We ran DFT-HSE06 on boron replacing carbon (site 6 of 8) in C4 Si3 (space group No. 44) (with 12.5% boron) and found that its DOS near E_F (about ±0.4 eV) is 0.033 states/eV per atom.
We ran DFT-PBEsol on Al1 C2 Si1 Ti4 (space group No. 187) and found that its DOS near E_F (about ±0.4 eV) is 0.392 states/eV per atom.
When Au2 Ni1 Sc3 (space group No. 164) is calculated with TASK, the DOS near E_F (about ±0.4 eV) is 0.615 states/eV per atom.
We ran DFT-HSE06 on lead replacing antimony in Cu3 S4 Sb1 (space group No. 31) (substitution level 1/4) and found that its DOS near E_F (about ±0.4 eV) is 0.240 states/eV per atom.
When Ge1 Ir1 Zr1 (space group No. 62) is calculated with mBEEF, the DOS near E_F (about ±0.4 eV) is 0.521 states/eV per atom.
When Sb substituting for P in FeCoPd2P2 (space group P-4m2) (1 in 8) is calculated with DFT-PBEsol, the DOS near E_F (about ±0.4 eV) is 0.681 states/eV per atom.
We ran DFT-PBEsol on As1 Ca1 Pt1 (space group No. 187) and found that its DOS near E_F (about ±0.4 eV) is 0.435 states/eV per atom.
We ran DFT-PBEsol on Sn1 Ti2 (space group No. 194) and found that its DOS near E_F (about ±0.4 eV) is 0.902 states/eV per atom.
We ran r2SCAN+rVV10 on germanium replacing silicon in Al3 Fe1 La3 Si2 (space group No. 157) (substitution level 1/6) and found that its DOS near E_F (about ±0.4 eV) is 0.512 states/eV per atom.
We ran DFT-PBEsol on Ba1 La1 Pd2 Sb2 (space group No. 164) (remark: doubtful) and found that its DOS near E_F (about ±0.4 eV) is 0.503 states/eV per atom.
We ran BEEF-vdW on Cu substituting for Fe (next to 8 Fe) in Fe3Al (space group Fm-3m) (1 in 24) and found that its DOS near E_F (about ±0.4 eV) is 0.937 states/eV per atom, its near-E_F spin polarization is -47.60 %, its total spin moment m_s of the cell is 47.29 Bohr magnetons and its highest spin magnetic moment among all atomic sites is 2.435 Bohr magnetons.
When Bi substituting for Se (site 3 of 3) in ZrSe3 (space group P21/m) (8.33% Bi) is calculated with rVV10, the DOS near E_F (about ±0.4 eV) is 0.335 states/eV per atom.
When Al1 Zn1 (space group No. 129) is calculated with HLE17 (remark: doubtful), the DOS near E_F (about ±0.4 eV) is 0.359 states/eV per atom.
When Cl1 Mo6 S15 Zr2 (space group No. 1) is calculated with HSE06+D3(BJ), the DOS near E_F (about ±0.4 eV) is 0.147 states/eV per atom.
We ran DFT (LDA) on Ba2 Pt3 Si4 Zn1 (space group No. 115) and found that its DOS near E_F (about ±0.4 eV) is 0.477 states/eV per atom.
When I substituting for Te in Sc2TeSe (space group R3m) (14.3% I) is calculated with DFT-PBEsol, the DOS near E_F (about ±0.4 eV) is 0.548 states/eV per atom.